bare Ru(0001), bis(cyclopentadienyl)dimethylhafnium adsorbed on a full inhibitor layer of pyridine (bound by pyridine → pyridine*; 2.5 per nm²), 1.57 nm² cell by transition-state theory on r²SCAN+rVV10 (remark: not checked against measurements; with estimated vibrations) -> Arrhenius activation energy of molecular desorption at 250 °C 0.70 eV, log10 of the prefactor of molecular desorption in s⁻¹ at 250 °C 17.8, log10 of the rate coefficient for molecular desorption in s⁻¹ at 150 °C 9.4, log10 of the rate coefficient for molecular desorption in s⁻¹ at 250 °C 11.0, log10 of the rate coefficient for molecular desorption in s⁻¹ at 350 °C 12.1
clean Cu(111), trimethoxy(propyl)silane adsorbed, 1.48 nm² supercell by transition-state theory on rev-vdW-DF2//r²SCAN+rVV10 (remark: this method missed its lab check on desorption) -> Arrhenius activation energy of molecular desorption at 250 °C 0.81 eV, log10 of the rate coefficient for molecular desorption in s⁻¹ at 150 °C 9.0, log10 of the rate coefficient for molecular desorption in s⁻¹ at 250 °C 10.9, log10 of the rate coefficient for molecular desorption in s⁻¹ at 350 °C 12.1, log10 of the rate coefficient for molecular desorption in s⁻¹ at 450 °C 13.0
β-phase Si$_3$N$_4$(0001) covered by 6.0 OH and 6.0 NH per nm², bis(ethylcyclopentadienyl)ruthenium adsorbed on a full inhibitor layer of bis(dimethylamino)dimethylsilane (bound by SiMe2(NMe2)2 + H* → SiC4H12N* + C2H7N; 2.0 per nm²), less one molecule per cell,, 1.50 nm² supercell by transition-state theory on optB88-vdW//r²SCAN+rVV10 (remark: not checked against measurements; the slab has a lower form; with estimated vibrations) -> Arrhenius activation energy of molecular desorption at 250 °C 1.31 eV, log10 of the rate coefficient for molecular desorption in s⁻¹ at 150 °C 2.6, log10 of the rate coefficient for molecular desorption in s⁻¹ at 250 °C 5.6, log10 of the rate coefficient for molecular desorption in s⁻¹ at 350 °C 7.6
amorphous WO$_3$ with an OH density of 4.1 nm⁻², as a model of native W oxide, bis(ethylcyclopentadienyl)ruthenium adsorbed on a full inhibitor layer of butylphosphonic acid (bound by BuPO3H2 + OH* → PC4H10O3* + H2O; 1.4 per nm²), less one molecule per cell,, 1.46 nm² supercell by transition-state theory on r²SCAN+rVV10 (remark: not checked against measurements; one patch of a glass that a learned potential made; with estimated vibrations) -> Arrhenius activation energy of molecular desorption at 250 °C 1.25 eV, log10 of the prefactor of molecular desorption in s⁻¹ at 250 °C 18.2, log10 of the rate coefficient for molecular desorption in s⁻¹ at 150 °C 3.3, log10 of the rate coefficient for molecular desorption in s⁻¹ at 250 °C 6.2, log10 of the rate coefficient for molecular desorption in s⁻¹ at 350 °C 8.1
a-SiO$_2$ slab with 4.1 surface OH per nm², MoO2Cl2 adsorbed on a full inhibitor layer of benzotriazole (bound by benzotriazole + OH* → C6H4N3* + H2O; 2.1 per nm²), less one molecule per cell,, 1.45 nm² supercell by transition-state theory on optB88-vdW//r²SCAN+rVV10 (remark: not checked against measurements; a better pose may have been missed; one patch of a glass that a learned potential made; the reference layer relaxed to a lower form; the slab has a lower form; with estimated vibrations) -> Arrhenius activation energy of molecular desorption at 400 °C 0.79 eV, log10 of the rate coefficient for molecular desorption in s⁻¹ at 250 °C 9.8, log10 of the rate coefficient for molecular desorption in s⁻¹ at 400 °C 11.5, log10 of the rate coefficient for molecular desorption in s⁻¹ at 550 °C 12.6
amorphous Si$_2$N$_2$O surface model with NH$_2$, OH and NH groups at respective areal densities of 1.7, 3.4 and 3.4 nm⁻², AsH3 adsorbed, 1.18 nm² supercell by transition-state theory on HSE06-D3(BJ)//r²SCAN+rVV10 (remark: not checked against measurements; one patch of a glass that a learned potential made; the slab has a lower form) -> Arrhenius activation energy of molecular desorption at 250 °C 0.27 eV, log10 of the rate coefficient for molecular desorption in s⁻¹ at 150 °C 11.4, log10 of the rate coefficient for molecular desorption in s⁻¹ at 250 °C 12.0, log10 of the rate coefficient for molecular desorption in s⁻¹ at 350 °C 12.4, log10 of the rate coefficient for molecular desorption in s⁻¹ at 450 °C 12.7
hydroxylated monoclinic ZrO2(-111), with 4.5 bridging OH per nm², tetrakis(ethylmethylamido)hafnium adsorbed, 1.33 nm² cell by transition-state theory on optB88-vdW//r²SCAN+rVV10 (remark: not checked against measurements; includes a rearrangement of the surface) -> Arrhenius activation energy of molecular desorption at 250 °C 2.03 eV, log10 of the rate coefficient for molecular desorption in s⁻¹ at 150 °C 0.6, log10 of the rate coefficient for molecular desorption in s⁻¹ at 250 °C 5.3, log10 of the rate coefficient for molecular desorption in s⁻¹ at 350 °C 8.4, log10 of the rate coefficient for molecular desorption in s⁻¹ at 450 °C 10.6
amorphous MoO3 with 4.1 OH per nm² (a model of molybdenum's native oxide), MoCl5 adsorbed on a full inhibitor layer of ethanol (bound by EtOH + OH* → C2H5O* + H2O; 3.4 per nm²), 1.46 nm² cell by transition-state theory on r²SCAN+rVV10 (remark: not checked against measurements; one patch of a glass that a learned potential made; with estimated vibrations) -> Arrhenius activation energy of molecular desorption at 400 °C 1.48 eV, log10 of the prefactor of molecular desorption in s⁻¹ at 400 °C 17.4, log10 of the rate coefficient for molecular desorption in s⁻¹ at 250 °C 3.1, log10 of the rate coefficient for molecular desorption in s⁻¹ at 400 °C 6.3, log10 of the rate coefficient for molecular desorption in s⁻¹ at 550 °C 8.3
a-HfO$_2$ slab with 6.7 surface OH per nm², tetrakis(tert-butoxo)hafnium adsorbed on a full inhibitor layer of butylphosphonic acid (bound by BuPO3H2 + OH* → PC4H10O3* + H2O; 3.3 per nm²), less one molecule per cell,, 1.19 nm² supercell by transition-state theory on r²SCAN+rVV10 (remark: not checked against measurements; crowded by its periodic images; one patch of a glass that a learned potential made; with estimated vibrations) -> Arrhenius activation energy of molecular desorption at 250 °C 1.15 eV, log10 of the prefactor of molecular desorption in s⁻¹ at 250 °C 20.8, log10 of the rate coefficient for molecular desorption in s⁻¹ at 150 °C 7.1, log10 of the rate coefficient for molecular desorption in s⁻¹ at 250 °C 9.7, log10 of the rate coefficient for molecular desorption in s⁻¹ at 350 °C 11.5
clean Mo(110), tricarbonyl(2,3-dimethylbutadiene)ruthenium adsorbed, 1.12 nm² supercell by transition-state theory on r²SCAN+rVV10 -> Arrhenius activation energy of molecular desorption at 250 °C 5.62 eV, log10 of the prefactor of molecular desorption in s⁻¹ at 250 °C 21.5, log10 of the rate coefficient for molecular desorption in s⁻¹ at 150 °C -45.5, log10 of the rate coefficient for molecular desorption in s⁻¹ at 250 °C -32.7, log10 of the rate coefficient for molecular desorption in s⁻¹ at 350 °C -24.0, log10 of the rate coefficient for molecular desorption in s⁻¹ at 450 °C -17.8
clean W(110), methoxo(methyl)bis(methylcyclopentadienyl)hafnium adsorbed on a full inhibitor layer of acetylacetone (enol) (bound by Hacac → C5H7O2* + ½ H2; 2.7 per nm²), less one molecule per cell,, 1.48 nm² supercell by transition-state theory on rev-vdW-DF2//r²SCAN+rVV10 (remark: not checked against measurements; with estimated vibrations) -> Arrhenius activation energy of molecular desorption at 250 °C 1.46 eV, log10 of the rate coefficient for molecular desorption in s⁻¹ at 150 °C 3.6, log10 of the rate coefficient for molecular desorption in s⁻¹ at 250 °C 7.0, log10 of the rate coefficient for molecular desorption in s⁻¹ at 350 °C 9.2
Cu$_2$O(100) with 5.6 bridging OH/nm² (model of native copper oxide), HfCl4 adsorbed on a full inhibitor layer of ethanol (bound by EtOH + OH* → C2H5O* + H2O; 5.6 per nm²), less one molecule per cell,, 1.43 nm² supercell by transition-state theory on rev-vdW-DF2//r²SCAN+rVV10 (remark: not checked against measurements; with estimated vibrations) -> Arrhenius activation energy of molecular desorption at 250 °C 0.65 eV, log10 of the rate coefficient for molecular desorption in s⁻¹ at 150 °C 9.7, log10 of the rate coefficient for molecular desorption in s⁻¹ at 250 °C 11.2, log10 of the rate coefficient for molecular desorption in s⁻¹ at 350 °C 12.2
a-Ta$_2$O$_5$ slab with 4.7 surface OH per nm², butylphosphonic acid adsorbed, 1.27 nm² supercell by transition-state theory on rev-vdW-DF2//r²SCAN+rVV10 (remark: not checked against measurements; one patch of a glass that a learned potential made; the slab has a lower form) -> Arrhenius activation energy of molecular desorption at 250 °C 1.97 eV, log10 of the rate coefficient for molecular desorption in s⁻¹ at 150 °C -2.4, log10 of the rate coefficient for molecular desorption in s⁻¹ at 250 °C 2.1, log10 of the rate coefficient for molecular desorption in s⁻¹ at 350 °C 5.1, log10 of the rate coefficient for molecular desorption in s⁻¹ at 450 °C 7.3
a-Al$_2$O$_3$ slab with 7.2 surface OH per nm², MoOCl4 adsorbed on a full inhibitor layer of butylphosphonic acid (bound by BuPO3H2 + OH* → PC4H10O3* + H2O; 5.4 per nm²), less one molecule per cell,, 1.11 nm² supercell by transition-state theory on optB88-vdW//r²SCAN+rVV10 (remark: not checked against measurements; one patch of a glass that a learned potential made; the reference layer relaxed to a lower form; the slab has a lower form; with estimated vibrations) -> Arrhenius activation energy of molecular desorption at 400 °C 0.96 eV, log10 of the rate coefficient for molecular desorption in s⁻¹ at 250 °C 7.3, log10 of the rate coefficient for molecular desorption in s⁻¹ at 400 °C 9.4, log10 of the rate coefficient for molecular desorption in s⁻¹ at 550 °C 10.7
wurtzite CoO(0001) with 5.7 bridging OH per nm² (a model of cobalt's native oxide), HfCl4 adsorbed on a full inhibitor layer of butanethiol (bound by BuSH + OH* → C4H9S* + H2O; 5.7 per nm²), less one molecule per cell,, 1.40 nm² cell by transition-state theory on rev-vdW-DF2//r²SCAN+rVV10 (remark: not checked against measurements; this method nearly closes the oxide's gap; with estimated vibrations) -> Arrhenius activation energy of molecular desorption at 250 °C 0.49 eV, log10 of the rate coefficient for molecular desorption in s⁻¹ at 150 °C 10.9, log10 of the rate coefficient for molecular desorption in s⁻¹ at 250 °C 12.1, log10 of the rate coefficient for molecular desorption in s⁻¹ at 350 °C 12.8
pristine TiN(100), (3-aminopropyl)triethoxysilane adsorbed, 1.16 nm² supercell by transition-state theory on rev-vdW-DF2//r²SCAN+rVV10 (remark: not checked against measurements; crowded by its periodic images) -> Arrhenius activation energy of molecular desorption at 250 °C 2.45 eV, log10 of the rate coefficient for molecular desorption in s⁻¹ at 150 °C -6.4, log10 of the rate coefficient for molecular desorption in s⁻¹ at 250 °C -0.8, log10 of the rate coefficient for molecular desorption in s⁻¹ at 350 °C 3.0, log10 of the rate coefficient for molecular desorption in s⁻¹ at 450 °C 5.7
bare Si0.5Ge0.5(100), with buckled dimers (p(2×2)), SiH3Cl adsorbed, 1.22 nm² cell by transition-state theory on r²SCAN+rVV10 (remark: not checked against measurements; one random arrangement of the alloy) -> Arrhenius activation energy of molecular desorption at 250 °C 0.36 eV, log10 of the prefactor of molecular desorption in s⁻¹ at 250 °C 15.2, log10 of the rate coefficient for molecular desorption in s⁻¹ at 150 °C 10.8, log10 of the rate coefficient for molecular desorption in s⁻¹ at 250 °C 11.7, log10 of the rate coefficient for molecular desorption in s⁻¹ at 350 °C 12.2, log10 of the rate coefficient for molecular desorption in s⁻¹ at 450 °C 12.6